| Formula | Case | Functional | Remark | Result |
|---|---|---|---|---|
| splitting of surface-bound CH3CH(CH3)OH into surface-bound CH3CH(CH3)O and H on the rhodium (111) surface already carrying 1.9 ethylcyclopentadienyl ligands per square nanometer | 1.57 nm² cell | rev-vdW-DF2 | this method missed its lab check on clean surfaces' barriers | activation barrier from the adsorbed reactant 0.63 eV |
| reaction Ni(CH2CHCH2)(Cp)* → Ni(CH2CHCH)(Cp)* + H* on Ni-terminated δ-Ni2Si(100) (axes b < a < c) precovered with 22.9 Ni per nm² | 1.05 nm² cell | rev-vdW-DF2 | this method missed its lab check on clean surfaces' barriers; an adsorbate's ring lies on the surface, and has nearly left its metal; an adsorbed state may be short-lived; the barrier may be too high, as the path starts above the reactants' lowest state; the program warned about an electronic state | activation barrier from the adsorbed reactant 0.41 eV |
| Ta(CH3)Cl2* decomposition to TaCl2* and CH3* over the N-terminated (10-11) facet of epsilon-TaN | - | optB88-vdW//rev-vdW-DF2 | the same calculation in rev-vdW-DF2 missed its lab check | activation barrier from the adsorbed reactant 0.79 eV |
| elementary step HCOOH* → HCOO* + H* on Ru(0001) precovered with 1.3 cyclopentadienyl groups per nm² | 1.59 nm² cell | RPBE//rev-vdW-DF2 | - | activation barrier from the adsorbed reactant 0.24 eV; reverse activation barrier from the separately adsorbed products 1.25 eV |
| the reaction CH3C(CH)OH* → CH3C(CH)O* + H* on Al-terminated NiAl(100) | - | RPBE//rev-vdW-DF2 | - | activation barrier from the adsorbed reactant 0.31 eV |
| the reaction SiClF3* → SiF3* + Cl* on Ni/Si-terminated NiSi(010) (axes b < a < c) | - | rev-vdW-DF2 | this method missed its lab check | activation barrier from the adsorbed reactant 0.43 eV; energy of the transition state relative to the gas-phase reactant 0.17 eV |
| reaction AlH3(N(CH3)3)* → AlH3* + N(CH3)3* on Al/Rh-terminated RhAl(110) precovered with 3.0 CH2CHCH2 per nm² | 1.01 nm² cell | RPBE//rev-vdW-DF2 | only an estimate, as no saddle converged | activation barrier from the adsorbed reactant 0.19 eV; energy of the transition state relative to the gas-phase reactant -0.81 eV; energy of the transition state less that on the clean surface, both relative to the gas 0.61 eV |
| reaction Co(iPr-amd)2* → Co(CH3CH(CH2)NC(CH3)NCH(CH3)CH3)(iPr-amd)* + H* on Co/Si-terminated CoSi(100) precovered with 0.6 iPr-amd per nm² | 1.56 nm² cell, iPr-amd: N,N'-diisopropylacetamidinate | optB88-vdW//rev-vdW-DF2 | the same calculation in rev-vdW-DF2 missed its lab check on clean surfaces' barriers; an adsorbed state may be short-lived; the barrier may be far too high, as the path may not begin at the reactant's lowest pose | activation barrier from the adsorbed reactant 1.55 eV |
| Ir(CH2CHCH2)(CO)3* dissociation to Ir(CH2CCH2)(CO)3* + H* on O/Ir(111) with 7.4 O atoms/nm² | 1.61 nm² cell | optB88-vdW//rev-vdW-DF2 | the same calculation in rev-vdW-DF2 missed its lab check on clean surfaces' barriers; a ligand is bound by another atom than usual; an adsorbed state may be short-lived; the barrier may be far too high, as the path may not begin at the reactant's lowest pose | activation barrier from the adsorbed reactant 0.92 eV |
| NH3* dissociation to NH2* + H* on I/Mo(110) with 6.2 I atoms/nm² | 1.12 nm² cell | optB88-vdW//rev-vdW-DF2 | the same calculation in rev-vdW-DF2 missed its lab check on clean surfaces' barriers | activation barrier from the adsorbed reactant 1.07 eV; reverse activation barrier from the separately adsorbed products 1.60 eV; energy of the transition state less that on the clean surface, both relative to the gas 0.46 eV |
| reaction Cu(cyclo[CCHCHCHCH])* → Cu* + cyclo[CCHCHCHCH]* on Al/Cu-terminated η2-CuAl(001) (axes b < c < a) | - | RPBE//rev-vdW-DF2 | - | activation barrier from the adsorbed reactant 0.58 eV |
| the reaction AlHF2* → AlHF* + F* on Al-terminated Ni2Al3(10-11) | - | optB88-vdW//rev-vdW-DF2 | the same calculation in rev-vdW-DF2 missed its lab check | activation barrier from the adsorbed reactant 0.55 eV; energy of the transition state relative to the gas-phase reactant -1.88 eV |
| reaction Cu(P(CH3)3)(acac)* → Cu(acac)* + P(CH3)3* on Al-terminated θ-CuAl2(001) precovered with 5.5 C2H5 per nm² | 1.83 nm² cell, acac: acetylacetonate | optB88-vdW//rev-vdW-DF2 | the same calculation in rev-vdW-DF2 missed its lab check on clean surfaces' barriers; the surface itself rearranges; an adsorbed state may be short-lived; it may split as it lands; the layer rearranges into a higher form than its reference, and a lower one may exist; a lower path, on which other bonds change too, may exist | activation barrier from the adsorbed reactant 0.68 eV |
| CHOH* → HCO* + H* on the Al-terminated D0₂₃ ZrAl3(110) surface | - | rev-vdW-DF2 | this method missed its lab check | activation barrier from the adsorbed reactant 0.60 eV |
| surface reaction MoI4* → MoI3* + I* on silicon-terminated tetragonal MoSi2(112) precovered with 6.5 CH3/nm² | 1.24 nm² cell | optB88-vdW//rev-vdW-DF2 | the same calculation in rev-vdW-DF2 missed its lab check on clean surfaces' barriers; the surface itself rearranges; the layer has a lower arrangement that the search missed; the barrier may be far too high, as the path may not begin at the reactant's lowest pose; the layer rearranges into a higher form than its reference, and a lower one may exist; close to its periodic image, so may depend on the cell's size; may include a further rebuilding of the surface; getting through the layer probably has a higher barrier | activation barrier from the adsorbed reactant 1.06 eV |
| SiF3CH3* → SiF2CH3* + F* on Co/Si-terminated CoSi2(110) | - | rev-vdW-DF2 | this method missed its lab check | activation barrier from the adsorbed reactant 1.03 eV; energy of the transition state relative to the gas-phase reactant 0.74 eV |
| MoOCl* → MoO* + Cl* on O-precovered, Si-terminated Mo3Si(110) (11.8 O/nm²) | 1.35 nm² cell | rev-vdW-DF2 | this method missed its lab check on clean surfaces' barriers; the surface itself rearranges; the layer rearranges into a higher form than its reference, and a lower one may exist; the layer has a lower arrangement that the search missed; the barrier may be too high, as the path starts above the reactants' lowest state | activation barrier from the adsorbed reactant 1.67 eV |
| the reaction Al(CH3)2Cl* → Al(CH3)Cl* + CH3* on Al-terminated γ-TiAl(110) precovered with 8.8 Cl per nm² | 1.37 nm² cell | rev-vdW-DF2 | this method missed its lab check on clean surfaces' barriers; the surface itself rearranges; the layer rearranges into a lower form than its reference; an adsorbed state may be short-lived; the layer has a lower arrangement that the search missed; the barrier may be far too high, as the path may not begin at the reactant's lowest pose; the saddle has no imaginary mode on a rigid slab; counts from the reactant's rearranged layer; the top may be too high, as its layer is in a higher form than the reactant's; the search may have missed a lower arrangement of the layer; may include a further rebuilding of the surface; the layer is metastable; the saddle is mainly another motion than the bond's breaking | activation barrier from the adsorbed reactant 1.71 eV |
| the reaction NbF5* → NbF4* + F* on Si-terminated NbSi2(10-12) precovered with 5.2 I per nm² | 1.53 nm² cell | optB88-vdW//rev-vdW-DF2 | the same calculation in rev-vdW-DF2 missed its lab check on clean surfaces' barriers; the saddle is mainly another motion than the bond's breaking | activation barrier from the adsorbed reactant 0.41 eV |
| reaction Hf(NH2)Cp2Cl2* → HfCp2(NH)Cl2* + H* on Hf/N-terminated HfN(100) | - | rev-vdW-DF2 | this method missed its lab check; an adsorbate's ring lies on the surface, and has nearly left its metal | activation barrier from the adsorbed reactant 0.87 eV |
| CHNH* → HCN* + H* on Al/Ru-terminated RuAl(110) | - | rev-vdW-DF2 | this method missed its lab check | activation barrier from the adsorbed reactant 1.21 eV |
| elementary step *NO → *N + *O on the Si/Ti-terminated (0001) surface of Ti5Si3 | - | r2SCAN+rVV10//rev-vdW-DF2 | the same calculation in rev-vdW-DF2 missed its lab check; run without spin, with rev-vdW-DF2's change with spin added; the program warned about an electronic state | activation barrier from the adsorbed reactant 0.23 eV |
| H transfer from adsorbed SiH3Br to the Si/Ti-terminated C54-TiSi2(131) surface (unit cell with a < b < c) to give SiH2Br* and H* | - | optB88-vdW//rev-vdW-DF2 | the same calculation in rev-vdW-DF2 missed its lab check; it probably has a faster way to split | activation barrier from the adsorbed reactant 0.04 eV; energy of the transition state relative to the gas-phase reactant -1.58 eV |
| reaction ScCp2Cl* → ScCp2* + Cl* on Al/Sc-terminated Al3Sc(111) precovered with 15.3 Al per nm² | 2.03 nm² cell | RPBE//rev-vdW-DF2 | the surface itself rearranges; the layer rearranges into a higher form than its reference, and a lower one may exist; only an estimate, as no saddle converged | activation barrier from the adsorbed reactant 0.94 eV; energy of the transition state relative to the gas-phase reactant 0.45 eV |